Compound, Case, Theory, Remark, Result
gaseous IrClBr2⁺, "quartet, cation of: dibromochloroiridium", ωB97X-D3(BJ), a ground state's spin is unsure, harmonic wavenumber (mode 1 of 6 in ascending order) 61 cm-1; harmonic wavenumber (mode 2 of 6 in ascending order) 85 cm-1; harmonic wavenumber (mode 3 of 6 in ascending order) 93 cm-1; harmonic wavenumber (mode 4 of 6 in ascending order) 316 cm-1; harmonic wavenumber (mode 5 of 6 in ascending order) 339 cm-1; harmonic wavenumber (mode 6 of 6 in ascending order) 462 cm-1
α-cristobalite SiO2(101) with a trimethylsiloxy grafting density of 2.4 nm⁻² and 2.4 OH groups per nm², "band of the rock of CH3 bonded to Si (mixed with the antisymmetric Si-C stretch of CH3 bonded to Si; skeletal bend at Si bonded to three C and O; the 2nd highest in wavenumber of 3 such; 8 modes per cell), 1.6 nm² surface cell", rev-vdW-DF2, such values missed their lab check in r2SCAN+rVV10; one of several forms of this termination, harmonic wavenumber (intensity-weighted mean) 748 cm-1